Relaxed structures from a DFT study of Fe on In's site at the P core of the 90° Shockley partial in InP (F-43m)

They can include metastable forms and reference structures, such as a clean host or a free molecule. Learned potentials proposed many of the starting structures, and made any amorphous part.

The defect in the dipole's cell (FeIn287P288, charge -2, net moment 3 μB), relaxed in r2SCAN:
576
Lattice="20.4103 -20.5032 0.021 22.9027 20.5032 -0.0398 0 0 16.707" pbc="T T T"
P 21.227 -17.519 0.024
In 23.621 -16.654 0.02
P 16.283 -14.089 0.02
P 23.518 -14.094 0.009
In 18.702 -13.237 0.015
P 11.417 -10.667 0.03
P 18.68 -10.674 0.008
In 8.951 -6.368 0.022
P 37.684 -3.92 -0.003
P 8.853 -3.812 0.021
In 3.967 -2.982 0.021
In 1.14 0.43 0.042
In 8.189 0.406 0.039
P 36.884 2.938 0.011
In 17.381 3.905 -0.011
In 39.294 3.851 -0.01
P 17.442 6.448 -0.003
P 24.601 6.419 -0.011
P 31.885 6.353 0.033
In 34.306 7.249 0.001
In 19.833 7.289 -0.01
In 27.026 7.258 -0.005
P 19.838 9.839 0
P 27.054 9.823 -0.005
In 15.037 10.639 0.021
In 22.236 10.693 -0.008
In 29.474 10.681 0.008
P 22.182 13.249 -0.006
P 29.44 13.245 -0.009
In 17.382 14.038 -0.007
In 24.587 14.101 -0.012
P 24.459 16.656 -0.019
In 19.63 17.497 -0.018
P 3.559 -0.442 0.089
In 31.868 3.765 0.088
P 14.998 13.183 0.071
In 14.548 0.597 0.194
In 33.137 -3.102 0.262
P 33.928 -0.628 0.867
In 12.06 0.597 1.462
P 35.985 -0.623 1.763
P 12.756 -3.719 1.931
P 30.018 -0.491 1.949
In 12.674 -6.298 2.034
P 27.233 -3.858 2.048
In 29.644 -3.045 2.034
P 22.949 -0.427 2.046
In 25.397 0.434 1.959
P 11.428 3.04 2.013
P 25.714 2.987 2.05
In 28.178 3.799 2.045
In 6.759 3.9 2.036
In 13.789 3.947 2.043
In 9.068 7.289 2.026
P 17.627 -17.508 2.111
In 20.036 -16.649 2.111
P 19.915 -14.094 2.102
P 27.086 -14.058 2.067
In 15.028 -13.27 2.108
In 22.321 -13.239 2.095
P 15.037 -10.687 2.1
P 22.289 -10.683 2.088
P 29.448 -10.675 2.068
In 31.854 -9.876 2.071
In 10.215 -9.765 2.122
In 17.465 -9.824 2.098
In 24.69 -9.815 2.083
P 17.521 -7.256 2.099
P 24.726 -7.263 2.077
P 31.829 -7.341 2.058
P 10.232 -7.177 2.109
In 19.95 -6.403 2.086
In 27.13 -6.411 2.065
P 5.225 -3.819 2.121
P 20.113 -3.843 2.086
In 36.498 -3.134 2.1
In 22.548 -2.971 2.052
In 15.285 -2.926 2.058
P 15.908 -0.439 2.116
In 18.281 0.428 2.103
In 40.844 0.443 2.074
P 4.398 2.977 2.082
P 18.51 2.986 2.078
In 35.537 3.709 2.087
In 20.904 3.857 2.077
P 35.507 6.315 2.077
P 21.005 6.416 2.082
P 28.247 6.377 2.073
P 13.841 6.48 2.074
In 30.678 7.233 2.124
In 16.246 7.27 2.086
In 23.409 7.278 2.081
P 16.242 9.813 2.105
P 23.436 9.839 2.085
P 30.706 9.819 2.096
In 18.631 10.672 2.091
In 25.849 10.693 2.085
P 18.576 13.223 2.096
P 25.812 13.255 2.082
In 20.963 14.089 2.083
In 28.228 14.123 2.085
P 20.83 16.644 2.075
In 23.218 17.509 2.066
P 22.845 20.057 2.068
In 34.214 -6.535 2.208
In 7.649 -2.917 2.15
In 4.798 0.432 2.152
P 33.028 2.878 2.229
P 7.25 -0.377 2.262
P 34.152 -4.002 2.381
In 32.326 0.398 2.583
P 12.322 -0.418 3.855
In 28.825 0.414 3.999
In 37.06 0.412 4.038
P 30.625 -4.07 4.137
In 26.096 -2.99 4.13
In 11.649 -2.883 4.092
P 26.435 -0.441 4.11
P 39.555 -0.437 4.087
P 14.925 2.977 4.117
P 7.879 3.104 4.146
In 24.515 3.85 4.143
In 39.28 3.83 4.149
In 10.27 3.941 4.112
P 10.258 6.482 4.115
P 21.23 -17.521 4.198
In 23.629 -16.661 4.194
P 16.274 -14.108 4.191
P 23.508 -14.107 4.184
In 18.694 -13.251 4.187
In 25.902 -13.249 4.173
P 11.422 -10.682 4.201
P 18.677 -10.689 4.181
P 25.854 -10.7 4.171
In 28.251 -9.867 4.162
In 13.835 -9.77 4.179
In 21.091 -9.832 4.176
P 21.14 -7.273 4.171
P 28.244 -7.33 4.161
P 13.863 -7.184 4.155
In 30.659 -6.588 4.166
In 16.315 -6.365 4.183
In 23.548 -6.403 4.161
In 9.032 -6.239 4.201
P 37.678 -3.891 4.217
P 16.439 -3.801 4.188
P 23.686 -3.848 4.153
P 9.07 -3.633 4.207
In 3.934 -2.992 4.197
In 18.911 -2.966 4.169
P 3.539 -0.448 4.187
P 19.365 -0.433 4.229
In 1.13 0.429 4.176
In 14.719 0.404 4.192
In 21.798 0.434 4.164
P 29.357 2.939 4.169
P 22.092 2.988 4.158
P 36.844 2.965 4.161
In 17.315 3.836 4.159
P 17.408 6.395 4.175
P 24.62 6.416 4.16
P 31.878 6.35 4.235
In 34.31 7.229 4.172
In 12.653 7.299 4.16
In 19.803 7.257 4.17
In 27.043 7.268 4.16
P 12.635 9.835 4.159
P 19.822 9.814 4.178
P 27.083 9.841 4.166
In 15.046 10.621 4.203
In 22.219 10.68 4.173
In 29.504 10.727 4.178
P 22.168 13.237 4.173
P 29.511 13.31 4.166
In 17.379 14.059 4.19
In 24.571 14.091 4.167
P 24.433 16.647 4.159
In 19.617 17.525 4.152
In 31.85 3.765 4.313
P 15.017 13.155 4.252
In 8.368 0.588 4.39
In 32.915 -3.134 4.46
P 32.225 -0.641 5.038
In 10.852 0.591 5.656
P 30.162 -0.648 5.908
P 27.172 -3.9 6.24
P 20.108 -3.85 6.25
In 29.57 -3.142 6.219
In 22.535 -2.979 6.247
P 36.088 -0.482 6.185
In 40.795 0.426 6.187
In 25.363 0.452 6.234
P 11.436 3.04 6.177
P 25.695 3 6.245
In 20.897 3.84 6.243
In 28.14 3.842 6.237
In 13.825 3.867 6.22
P 13.833 6.423 6.234
In 9.067 7.277 6.218
In 23.408 7.263 6.248
In 28.216 14.101 6.247
P 20.816 16.658 6.247
In 23.206 17.522 6.244
P 22.839 20.072 6.215
P 17.596 -17.519 6.281
In 20.013 -16.666 6.282
P 19.9 -14.107 6.279
P 27.083 -14.068 6.275
In 22.309 -13.253 6.273
In 15.067 -13.231 6.281
P 15.052 -10.66 6.263
P 22.275 -10.695 6.268
P 29.446 -10.683 6.254
In 31.85 -9.874 6.279
In 10.22 -9.772 6.289
In 17.478 -9.817 6.269
In 24.675 -9.83 6.256
P 17.53 -7.257 6.258
P 24.701 -7.278 6.255
P 31.833 -7.341 6.283
P 10.234 -7.183 6.285
In 27.107 -6.451 6.253
In 19.956 -6.405 6.259
In 12.674 -6.301 6.269
P 5.203 -3.849 6.273
P 12.747 -3.716 6.273
In 36.469 -3.025 6.293
In 7.614 -2.923 6.271
In 15.257 -2.912 6.3
P 6.996 -0.435 6.32
P 22.952 -0.439 6.252
In 4.627 0.422 6.308
In 18.125 0.432 6.303
P 4.385 2.98 6.267
P 18.488 2.979 6.25
In 35.628 3.824 6.293
In 6.758 3.886 6.262
P 21.002 6.403 6.254
P 28.238 6.407 6.26
P 35.554 6.394 6.263
In 16.229 7.255 6.266
In 30.67 7.257 6.306
P 16.235 9.802 6.293
P 23.434 9.825 6.256
P 30.703 9.835 6.273
In 18.625 10.665 6.266
In 25.847 10.674 6.255
P 18.576 13.217 6.275
P 25.803 13.236 6.25
In 20.958 14.1 6.257
In 34.224 -6.523 6.355
P 15.662 -0.374 6.415
P 33.204 2.94 6.402
P 34.161 -3.991 6.468
In 33.737 0.436 6.787
P 10.579 -0.437 8.031
P 26.642 -0.437 8.244
In 29.145 0.411 8.172
In 25.892 -13.206 8.348
P 25.865 -10.66 8.347
In 28.27 -9.826 8.341
P 28.281 -7.281 8.346
P 13.896 -7.232 8.333
In 23.549 -6.4 8.35
P 16.491 -3.842 8.346
P 23.694 -3.84 8.34
In 18.941 -2.987 8.35
In 26.108 -2.967 8.338
In 11.274 -2.905 8.263
P 19.367 -0.452 8.34
P 39.716 -0.447 8.317
In 21.774 0.437 8.324
In 37.292 0.368 8.282
P 7.937 2.981 8.327
P 22.077 2.989 8.337
P 29.4 2.961 8.301
P 15.005 3.111 8.332
In 39.278 3.839 8.345
In 10.296 3.897 8.276
In 17.381 3.905 8.344
In 24.5 3.858 8.335
P 10.256 6.443 8.299
P 24.603 6.416 8.344
In 12.655 7.262 8.323
In 19.833 7.289 8.344
P 12.641 9.801 8.337
In 22.234 10.695 8.343
P 29.441 13.243 8.345
P 22.179 13.251 8.342
In 24.583 14.102 8.338
P 24.453 16.658 8.325
In 19.603 17.502 8.344
P 21.217 -17.524 8.371
In 23.613 -16.662 8.371
P 16.278 -14.098 8.374
P 23.509 -14.103 8.361
In 18.696 -13.243 8.371
P 11.419 -10.674 8.383
P 18.674 -10.68 8.363
In 13.844 -9.804 8.36
In 21.09 -9.825 8.358
P 21.136 -7.264 8.354
In 30.681 -6.45 8.364
In 8.952 -6.369 8.376
In 16.338 -6.396 8.352
P 30.718 -3.903 8.355
P 37.649 -3.896 8.385
P 8.854 -3.814 8.374
In 3.961 -2.981 8.369
P 3.538 -0.443 8.429
In 1.112 0.424 8.368
In 8.189 0.406 8.392
P 36.871 2.929 8.363
P 17.442 6.448 8.352
P 31.886 6.353 8.391
In 34.311 7.239 8.36
In 27.029 7.252 8.355
P 19.837 9.839 8.354
P 27.056 9.817 8.351
In 15.034 10.644 8.381
In 29.475 10.678 8.365
P 14.99 13.187 8.436
In 17.366 14.062 8.358
In 14.548 0.598 8.547
In 31.88 3.765 8.456
In 33.097 -3.071 8.597
P 33.8 -0.651 9.113
In 12.059 0.598 9.816
P 35.955 -0.533 10.249
P 12.756 -3.72 10.285
In 25.403 0.432 10.339
P 27.085 -14.06 10.421
In 22.318 -13.243 10.449
P 22.285 -10.687 10.443
P 29.448 -10.678 10.426
In 31.853 -9.872 10.441
In 24.685 -9.82 10.441
P 24.717 -7.269 10.436
P 31.832 -7.34 10.446
In 19.95 -6.404 10.446
In 27.12 -6.418 10.438
In 12.674 -6.299 10.388
P 27.216 -3.867 10.425
P 20.112 -3.843 10.45
In 22.547 -2.972 10.438
In 15.285 -2.927 10.411
P 29.999 -0.512 10.358
P 22.952 -0.429 10.404
In 40.852 0.435 10.422
P 4.394 2.976 10.432
P 11.428 3.04 10.367
P 18.51 2.984 10.431
P 25.717 2.984 10.409
In 28.184 3.791 10.429
In 6.757 3.897 10.389
In 13.789 3.948 10.397
In 20.905 3.855 10.43
P 35.51 6.303 10.436
P 21.006 6.414 10.434
P 28.251 6.37 10.435
P 13.84 6.481 10.431
In 9.067 7.288 10.381
In 16.245 7.273 10.441
In 23.409 7.278 10.434
P 23.436 9.839 10.435
In 18.629 10.677 10.443
In 25.848 10.694 10.436
P 18.575 13.227 10.446
P 25.811 13.256 10.43
In 20.961 14.091 10.433
In 28.227 14.124 10.436
P 20.83 16.642 10.421
In 23.216 17.509 10.413
P 22.854 20.056 10.412
P 17.62 -17.514 10.463
In 20.027 -16.655 10.462
P 19.913 -14.098 10.455
In 15.027 -13.275 10.465
P 15.038 -10.69 10.454
In 10.216 -9.769 10.476
In 17.465 -9.826 10.454
P 17.52 -7.257 10.455
P 10.232 -7.18 10.462
P 5.223 -3.818 10.468
In 29.63 -3.065 10.482
In 36.465 -3.029 10.484
In 7.646 -2.916 10.501
P 15.908 -0.44 10.467
In 4.788 0.43 10.493
In 18.282 0.426 10.456
In 35.554 3.689 10.463
In 30.683 7.226 10.487
P 16.241 9.816 10.462
P 30.708 9.813 10.453
In 34.208 -6.49 10.565
P 7.243 -0.377 10.611
P 33.04 2.859 10.587
P 34.118 -3.964 10.736
In 32.333 0.368 10.927
P 12.322 -0.418 12.207
In 37.202 0.409 12.346
In 11.647 -2.884 12.444
In 28.836 0.371 12.436
P 21.229 -17.52 12.549
In 23.628 -16.661 12.546
P 16.285 -14.1 12.547
P 23.51 -14.106 12.537
In 18.702 -13.244 12.542
In 25.904 -13.246 12.527
P 18.682 -10.684 12.536
P 25.858 -10.697 12.525
In 28.254 -9.854 12.518
In 13.834 -9.771 12.532
In 21.096 -9.827 12.533
P 21.146 -7.27 12.528
P 28.25 -7.324 12.523
P 13.862 -7.184 12.509
In 30.646 -6.505 12.526
In 16.314 -6.365 12.538
In 23.554 -6.398 12.528
P 37.694 -3.88 12.549
P 16.436 -3.801 12.543
P 23.715 -3.847 12.522
In 3.936 -2.992 12.547
In 18.908 -2.966 12.528
P 26.434 -0.452 12.48
P 3.547 -0.448 12.538
P 39.681 -0.436 12.499
In 1.14 0.43 12.521
In 14.719 0.403 12.544
In 21.798 0.434 12.521
P 29.369 2.91 12.541
P 14.925 2.976 12.47
P 22.092 2.988 12.512
P 36.87 2.965 12.538
P 7.878 3.105 12.499
In 17.315 3.835 12.511
In 24.516 3.85 12.501
In 39.289 3.838 12.509
In 10.269 3.943 12.466
P 17.408 6.394 12.527
P 24.619 6.416 12.513
P 10.259 6.483 12.471
In 34.312 7.226 12.524
In 12.654 7.302 12.518
In 19.803 7.256 12.521
In 27.042 7.27 12.515
P 12.638 9.838 12.522
P 19.824 9.812 12.526
P 27.082 9.843 12.519
In 22.22 10.679 12.523
In 29.504 10.728 12.53
P 22.17 13.236 12.521
P 29.509 13.311 12.518
In 17.38 14.074 12.537
In 24.572 14.092 12.517
P 24.436 16.647 12.506
In 19.642 17.528 12.51
P 11.422 -10.684 12.555
In 9.031 -6.239 12.553
P 30.514 -4.002 12.648
P 9.067 -3.632 12.559
In 26.147 -3.011 12.561
P 19.363 -0.433 12.583
P 31.884 6.333 12.594
In 15.044 10.637 12.554
P 15.017 13.172 12.6
In 8.363 0.588 12.74
In 31.864 3.739 12.673
In 32.852 -3.126 12.831
P 32.237 -0.63 13.429
In 10.849 0.59 14.007
P 30.151 -0.838 14.269
P 36.17 -0.477 14.499
P 11.435 3.039 14.53
P 17.615 -17.513 14.643
In 20.026 -16.656 14.639
P 19.913 -14.096 14.633
P 27.086 -14.064 14.629
In 15.072 -13.225 14.632
In 22.32 -13.241 14.627
P 15.055 -10.655 14.617
P 22.291 -10.682 14.622
P 29.452 -10.675 14.608
In 10.218 -9.77 14.64
In 17.481 -9.813 14.622
In 24.692 -9.808 14.61
In 31.85 -9.845 14.631
P 17.532 -7.253 14.612
P 24.738 -7.257 14.609
P 31.833 -7.313 14.63
P 10.232 -7.181 14.638
In 19.958 -6.403 14.614
In 27.136 -6.368 14.603
In 12.672 -6.3 14.621
P 5.202 -3.847 14.626
P 20.113 -3.848 14.605
P 27.406 -3.841 14.591
P 12.744 -3.715 14.626
Fe 29.648 -3.114 14.617
In 22.544 -2.983 14.604
In 36.494 -3.025 14.624
In 7.613 -2.923 14.625
P 22.947 -0.44 14.609
In 25.358 0.45 14.592
In 40.889 0.439 14.564
P 4.385 2.982 14.621
P 18.487 2.98 14.603
P 25.697 3 14.599
In 20.895 3.842 14.595
In 28.147 3.84 14.593
In 35.649 3.84 14.641
In 6.758 3.89 14.615
In 13.824 3.864 14.573
P 13.835 6.42 14.587
P 21 6.404 14.606
P 28.237 6.406 14.612
P 35.558 6.406 14.62
In 9.069 7.286 14.572
In 16.229 7.256 14.616
In 23.407 7.265 14.6
P 16.237 9.803 14.639
P 23.433 9.827 14.608
P 30.703 9.834 14.625
In 18.629 10.661 14.614
In 25.845 10.678 14.607
P 18.585 13.21 14.614
P 25.802 13.239 14.603
In 20.967 14.093 14.611
In 28.216 14.103 14.6
P 20.84 16.648 14.6
In 23.226 17.518 14.6
P 22.907 20.071 14.592
In 34.224 -6.504 14.705
In 15.252 -2.911 14.653
P 6.996 -0.434 14.674
In 4.627 0.424 14.663
In 18.124 0.433 14.656
In 30.67 7.255 14.653
P 34.179 -3.967 14.812
P 15.661 -0.374 14.768
P 33.233 2.928 14.772
In 33.853 0.429 15.117
P 10.578 -0.436 16.383
In 29.16 0.367 16.423
P 30.726 -3.799 16.598
In 26.171 -2.981 16.616
In 11.272 -2.904 16.617
P 26.645 -0.438 16.594
In 37.358 0.397 16.552
P 29.402 2.936 16.644
In 10.296 3.897 16.629
In 25.9 -13.192 16.701
P 25.88 -10.646 16.7
In 13.843 -9.801 16.712
In 21.096 -9.819 16.708
In 28.283 -9.797 16.69
P 21.146 -7.26 16.706
P 28.309 -7.252 16.689
P 13.895 -7.229 16.686
In 16.337 -6.395 16.705
In 23.56 -6.393 16.692
In 30.695 -6.357 16.693
P 16.488 -3.841 16.698
P 23.735 -3.837 16.681
In 18.936 -2.986 16.699
P 19.362 -0.45 16.694
P 39.756 -0.449 16.667
In 21.768 0.441 16.674
P 7.936 2.982 16.681
P 22.075 2.992 16.69
P 15.005 3.11 16.685
In 24.497 3.861 16.683
P 10.256 6.443 16.652
In 12.656 7.261 16.673
P 12.644 9.801 16.68
